| formula | system | theory | remark | theoretical Δ(EC − EV) on doping for the host-like band edges [eV] |
|---|---|---|---|---|
| InAlP2 (P-4m2) with 6.25% Si substitution for P (1.4×10²¹ cm⁻³) | atomically ordered alloy, neutral dopants on a regular lattice, r2SCAN cell of the dopant-free crystal, SOC off | LAK on r2SCAN geometries | the same calculation in HSE06 missed its lab check | -0.234 |
| β-Ga2O3 (space group C2/m) doped with 6.3×10²⁰ cm⁻³ Ce substituting for 1.67% of the Ga | ordered array of neutral impurities, 6 nearest-neighbor O, pure host's r2SCAN lattice, spin-orbit coupling neglected | TASK on r2SCAN geometries | the same calculation in HSE06 missed its lab check; dopant states pin the Fermi level, so the carrier count is an estimate | 0.066 |
| Al_Zn-doped MgZnO2 (Pmc21) at 6.25% site fraction, 1.3×10²¹ Al/cm³ | atomically ordered alloy, neutral dopants on a regular lattice, r2SCAN cell of the dopant-free crystal, SOC off | HSE06 on r2SCAN geometries | this method missed its lab check | -0.156 |
| GaN (P63mc) with B on 2.78% of the Ga sites (1.2×10²¹ cm⁻³) | periodic array of neutral dopants, at the undoped r2SCAN lattice, no spin-orbit coupling | HSE06 on r2SCAN geometries | this method missed its lab check | -0.061 |
| crystalline BAs (F-43m) containing 3.12 Mg_B impurities per hundred B sites (1.1×10²¹ cm⁻³) | periodically repeated neutral dopants, lattice constants fixed at the undoped r2SCAN values, no SOC | HSE06 on r2SCAN geometries | this method missed its lab check | -0.219 |
| hexagonal wurtzite CdS (P6₃mc) containing 2.8×10²⁰ I per cm³ on S sites, 1.39% of them | ordered neutral dopants, r2SCAN+rVV10 lattice parameters of the pristine host, spin-orbit coupling neglected | LAK on r2SCAN geometries | the same calculation in HSE06 missed its lab check | 0.006 |
| yttrium-doped c-SrTiO3 (Pm-3m) (Y on 12.5% of Sr sites, 2.1×10²¹ Y atoms per cm³) | periodically repeated neutral dopants, lattice constants fixed at the undoped r2SCAN values, no SOC | r2SCAN | the same calculation in HSE06 missed its lab check; forms that distort the whole host were lower | 0.203 |
| Ge (Fd-3m) with V on 1.56% of the Ge sites (6.8×10²⁰ cm⁻³) | periodic array of neutral dopants, at the undoped r2SCAN lattice, no spin-orbit coupling, conduction band edge taken at L | LAK on r2SCAN geometries | the same calculation in HSE06 missed its lab check | 0.159 |
| I-doped In2O3 (Ia-3, 9.5×10²⁰ cm⁻³, 2.08% of O sites substituted) | periodically repeated neutral dopants, lattice constants fixed at the undoped r2SCAN values, no SOC | r2SCAN | the same calculation in HSE06 missed its lab check | 0.063 |
| Zn2SnO4 (P4122) with Cl on 3.12% of the O sites (1.5×10²¹ cm⁻³) | periodic array of neutral dopants, site beside 3 Zn and 1 Sn, at the undoped r2SCAN lattice, site symmetry 1, no spin-orbit coupling | r2SCAN | the same calculation in HSE06 missed its lab check | 0.043 |
| InAs (F-43m) with P on 3.12% of the As sites (5.6×10²⁰ cm⁻³) | periodic array of neutral dopants, at the undoped r2SCAN+rVV10 lattice, no spin-orbit coupling | TASK on r2SCAN geometries | the same calculation in HSE06 missed its lab check | 0.014 |
| crystalline BP (F-43m) containing 3.12 Ge_B impurities per hundred B sites (1.3×10²¹ cm⁻³) | periodically repeated neutral dopants, lattice constants fixed at the undoped r2SCAN values, no SOC | LAK on r2SCAN geometries | the same calculation in HSE06 missed its lab check | -0.098 |
| R3m InGaZnO4 with 11.1% of the Zn atoms replaced by Sr (1.4×10²¹ cm⁻³) | layered Ga/Zn ordering, periodically repeated neutral impurities, r2SCAN lattice of the pure host crystal, spin-orbit coupling not included | HSE06 on r2SCAN geometries | this method missed its lab check | 0.144 |
| crystalline BP (F-43m) containing 6.25 Mg_B impurities per hundred B sites (2.7×10²¹ cm⁻³) | periodically repeated neutral dopants, lattice constants fixed at the undoped r2SCAN values, no SOC | r2SCAN | the same calculation in HSE06 missed its lab check | -0.355 |
| R3m InGaZnO4 with 11.1% of the In atoms replaced by Ce (1.4×10²¹ cm⁻³) | layered Ga/Zn ordering, periodically repeated neutral impurities, r2SCAN lattice of the pure host crystal, spin-orbit coupling not included | TASK on r2SCAN geometries | the same calculation in HSE06 missed its lab check; dopant states pin the Fermi level, so the carrier count is an estimate | 0.141 |
| InGaZnO4 (R3m) with [W_Ga] = 4.9×10²⁰ cm⁻³ (4% of all Ga sites) | Ga and Zn separated into different layers, periodic neutral dopants, undoped r2SCAN lattice parameters, site sym. 3m, w/o SOC | TASK on r2SCAN geometries | the same calculation in HSE06 missed its lab check; another form is close in energy, and other methods may prefer it | 0.006 |
| GaP (F-43m) with S on 6.25% of the P sites (1.5×10²¹ cm⁻³) | periodic array of neutral dopants, at the undoped r2SCAN lattice, no spin-orbit coupling | HSE06 on r2SCAN geometries | this method missed its lab check | -0.018 |
| bulk AlSb (F-43m) in which 3.12% of the antimony sites are occupied by germanium (impurity density 5.4×10²⁰ cm⁻³) | ordered neutral dopants, r2SCAN+rVV10 lattice parameters of the pristine host, spin-orbit coupling neglected | r2SCAN | the same calculation in HSE06 missed its lab check | -0.029 |
| BAs (F-43m) with C on 6.25% of the As sites (2.3×10²¹ cm⁻³) | periodic array of neutral dopants, at the undoped r2SCAN lattice, no spin-orbit coupling | LAK on r2SCAN geometries | the same calculation in HSE06 missed its lab check | -0.006 |
| R3m InGaZnO4 with 11.1% of the Zn atoms replaced by Ge (1.4×10²¹ cm⁻³) | Ga and Zn ordered into separate layers, periodic C1h impurity centers in the neutral charge state, lattice vectors from r2SCAN before doping, SOC off | HSE06 on r2SCAN geometries | this method missed its lab check | -0.256 |
| Si-doped InN (P63mc, 1.39% of In sites substituted, 4.5×10²⁰ cm⁻³) | periodically repeated neutral dopants, lattice constants fixed at the undoped r2SCAN values, no SOC | LAK on r2SCAN geometries | the same calculation in HSE06 missed its lab check | -0.005 |
| β-Ga2O3 (space group C2/m) doped with 3.2×10²¹ cm⁻³ Y (8.33% substitution on the Ga sublattice) | ordered array of neutral impurities, 6 nearest-neighbor O, pure host's r2SCAN lattice, spin-orbit coupling neglected | LAK on r2SCAN geometries | the same calculation in HSE06 missed its lab check | 0.332 |
| SnO2 (P42/mnm) heavily doped with V to 1.1×10²¹ cm⁻³ (4.17% substitution of Sn) | periodically repeated neutral dopants, lattice constants fixed at the undoped r2SCAN values, no SOC | r2SCAN | not checked against measurements; other states lie between the host-like edges | 0.087 |
| bulk InAs (F-43m) in which 3.12% of the indium sites are occupied by scandium (impurity density 5.6×10²⁰ cm⁻³) | ordered neutral dopants, r2SCAN+rVV10 lattice parameters of the pristine host, spin-orbit coupling neglected | r2SCAN | the same calculation in HSE06 missed its lab check | 0.171 |